DFT results

Q: What does r2SCAN+rVV10 with HSE06 band edges give for Mo0.5W0.5Se2 on PtSe2 (remark: this method failed a lab check: barrier for holes)?
A: The hole barrier from the lower sheet into the upper is -0.380 eV.

Q: What does r2SCAN meta-GGA give for the a-SiO2/a-HfO2 interface with Mg–V oxide interlayer (cation ratio 75:25) (remark: a learned potential made the glass)?
A: The threshold shift is -0.298 V, the added thickness is 2.01 Å and the energy per cation from its crystalline oxide is -0.011 eV.

Task: estimate the r2SCAN+rVV10 result for the MgI2/WTeS vdW heterojunction.
Answer: binding energy 12.7 meV/Å², spacing 3.61 Å and interface dipole -0.105 eV

Q: What does r2SCAN+rVV10 give for Y3TaO7 (100) grown on BaSnO3 (110)?
A: The work of separation is 1.57 J/m², the shortest distance across is 2.00 Å and the interface dipole is -0.184 eV.

Q: What does r2SCAN meta-GGA give for Sb on Si(110)?
A: The interface energy is 0.514 J/m².

Task: estimate the r2SCAN meta-GGA result for Sc2MoAl3 (space group R-3m).
Answer: formation energy -0.46 eV/atom

Task: estimate the r2SCAN meta-GGA result for Zr6N5 (space group C2/m).
Answer: energy given off on taking up solid Mg 0.00 eV per Mg atom and mass that the first step takes up as Mg 0.0 %

Q: What does r2SCAN+rVV10 give for the MoxW1−xS2 (x = 0.75)/PtSe2 vdW heterojunction?
A: The binding energy is 15.9 meV/Å², the spacing is 3.40 Å and the interface dipole is 0.0477 eV.

Q: What does HSE06 with spin–orbit coupling give for the Zn0.3125Cd0.125Mg0.5625S0.4375Se0.5625/Cd0.375Mg0.625S0.75Se0.125Te0.125 heterojunction, pseudomorphic on InP(001)?
A: The electron barrier from the first layer into the second is -0.187 eV, the hole barrier from the first layer into the second is -0.253 eV, the theoretical first layer's gap is 2.92 eV and the theoretical second layer's gap is 2.48 eV.

Q: What does r2SCAN+rVV10 with HSE06 band edges give for cubic ZrO2 (111) on KTbS2 (0001) (remark: 4f levels left out)?
A: The valence offset (film less substrate) is -4.41 eV and the conduction offset (film less substrate) is -2.56 eV.

Q: What does r2SCAN+rVV10 give for MoP2 (010) grown on NiF2 (110)?
A: The shortest distance across is 2.80 Å and the interface dipole is -0.633 eV.

Q: What does r2SCAN+rVV10 give for Pt (110) grown on HfTe2 (0001)?
A: The work of separation is 1.40 J/m², the shortest distance across is 2.52 Å and the contact potential is 0.521 eV.

Task: estimate the r2SCAN+rVV10 result for I41/amd MoB(001) on F-43m InSb(110).
Answer: shortest distance across 2.36 Å and interface dipole 0.609 eV

Task: estimate the r2SCAN+rVV10 result for Au (111) grown on TlAlF4 (001).
Answer: shortest distance across 2.98 Å and interface dipole 0.874 eV

Task: estimate the r2SCAN+rVV10 with HSE06 band edges result for PrN (100) on Mg4Ta2O9 (0001) (remark: 4f levels left out).
Answer: valence offset (film less substrate) 4.09 eV and conduction offset (film less substrate) -1.38 eV

Q: What does r2SCAN+rVV10 give for Pt (111) grown on Sr4P2O (001), coincidence cell 3 (remark: this method failed a lab check: work of separation)?
A: The work of separation is 1.96 J/m².

Task: estimate the r2SCAN+rVV10 result for Al (100) grown on CoAl2O4 (100), coincidence cell 2.
Answer: shortest distance across 1.75 Å and interface dipole -0.812 eV

Task: estimate the r2SCAN+rVV10 with HSE06 band edges result for the tetragonal MoO2 (100)/KPrTe2 (10-14) contact (remark: this method failed a lab check: a barrier's change between two metals on one substrate; 4f levels left out).
Answer: electron barrier 1.38 eV and hole barrier 0.223 eV

Task: estimate the HSE06 with spin–orbit coupling result for the Zn0.4375Mg0.5625S0.8125Se0.1875/ZnxMg1−xS (x = 0.4375) heterojunction, pseudomorphic on Zn0.4375Mg0.5625S(001).
Answer: electron barrier from the first layer into the second 0.0764 eV, hole barrier from the first layer into the second 0.226 eV, theoretical first layer's gap 3.63 eV and theoretical second layer's gap 3.94 eV

Q: What does r2SCAN meta-GGA give for the (101) surface of Ti3GeO8 (space group C222)?
A: The ionization energy is 7.43 eV.

Q: What does r2SCAN+rVV10 give for HgI2 (001) grown on RbCaF3 (100)?
A: The work of separation is 0.225 J/m², the shortest distance across is 3.12 Å and the interface dipole is 0.393 eV.

Task: estimate the r2SCAN+rVV10 with HSE06 band edges result for Nd2O2Se (01-11) on orthorhombic BaTiO3 (100) (remark: 4f levels left out).
Answer: valence offset (film less substrate) 1.83 eV and conduction offset (film less substrate) 1.30 eV

Task: estimate the r2SCAN meta-GGA result for Ta3SiN (space group Cmcm).
Answer: volume 13.9 Å³/atom

Q: What does r2SCAN meta-GGA give for a film of CoMn on a-ZrO2 (remark: a learned potential made the glass)?
A: The work function of the parted electrode is 4.13 eV and the unrelaxed work of separation is 2.24 J/m².

Task: estimate the r2SCAN meta-GGA result for Ni2HfSb (space group #194) (partner: sapphire(0001), face: (0 0 1)).
Answer: work of adhesion to sapphire(0001) by r2SCAN 2.32 J/m² and wetting ratio with sapphire(0001) by r2SCAN 0.58

Task: estimate the r2SCAN+rVV10 result for the Ce (001)/fluorite-type CaF2 (111) interface (remark: this method failed a lab check: a work of adhesion's change between two substrates).
Answer: work of separation 0.620 J/m², work of adhesion (at most twice the metal's surface energy) 0.621 J/m² and contact angle 125 degrees

Q: What does r2SCAN+rVV10 with HSE06 band edges give for Pnma SrCO3(100) on Cmc21 Ge2ON2(110), fit 2?
A: The valence offset (film less substrate) is -0.355 eV and the conduction offset (film less substrate) is 1.59 eV.

Q: What does r2SCAN+rVV10 give for ZrS2 on MoSSe?
A: The binding energy is 15.7 meV/Å², the spacing is 3.43 Å and the interface dipole is 0.0973 eV.

Task: estimate the r2SCAN+rVV10 result for Zr (0001) grown on CaS (100).
Answer: shortest distance across 2.66 Å and interface dipole 1.83 eV

Task: estimate the r2SCAN+rVV10 result for KDyS2 (10-14) grown on PbSe (110).
Answer: work of separation 0.479 J/m², shortest distance across 2.97 Å and interface dipole -0.541 eV

Task: estimate the HSE06 with spin–orbit coupling result for the InxAl1−xAs (x = 0.625)/In0.3125Al0.1875Ga0.5As0.5Sb0.5 heterojunction, pseudomorphic on In0.375Al0.625As(001).
Answer: electron barrier from the first layer into the second 0.213 eV, hole barrier from the first layer into the second -0.598 eV, theoretical first layer's gap 1.17 eV and theoretical second layer's gap 0.783 eV

Task: estimate the r2SCAN+rVV10 with HSE06 band edges result for InI (001) on hexagonal MoTe2 (0001), coincidence cell 2.
Answer: valence offset (film less substrate) 0.338 eV and conduction offset (film less substrate) 0.546 eV